Compound, Space group, Case, Method, "Local magnetic moment of the Fe defect atom, positive when parallel to the cell's total moment [μ_B]"
Ag, Fm-3m, Fe on Ag's site, RPBE, 3.13